Computed values

compound  system  functional  remark  computed mean energy of the lowest minority-spin Ga p level in the gap (above the valence band edge) [eV]  computed bottom of the lowest minority-spin Ga p level in the gap (above the valence band edge) [eV]  computed top of the lowest minority-spin Ga p level in the gap (above the valence band edge) [eV]  filling of the lowest minority-spin Ga p level in the gap [%]  share on Ga of the lowest minority-spin Ga p level in the gap [%]
4H-SiC:Ga (P63mc, [Ga] = 1.0×10²¹ cm⁻³, 2.08% of C sites)  periodic array of neutral dopants, site beside 4 Si (hexagonal), at the undoped r2SCAN lattice, site symmetry 3m, no spin-orbit coupling  LAK on r²SCAN geometries  not checked against measurements; another form is close in energy, and other methods may prefer it; the valence band edge is ill-defined  0.78  0.75  0.80  100  30